When rhombohedral HgAsP in R3m is calculated with r²SCAN-L, the orientationally averaged effective hole mass (harmonic average) is 0.354 m0.
When tetragonal SnHgAgCuS4 in I-4 is calculated with PET-MAD-S 1.6 (machine-learned potential) (remark: without LO-TO splitting), the highest optical phonon frequency at Γ is 317 cm^-1.
We ran optB86b-vdW on Ag2FeSnS4 in Fmm2 and found that its magnetization M is 0.00 μ_B/atom.
When Heusler InPd2Mn is calculated with r²SCAN, the magnetization M is 1.11 μ_B/atom.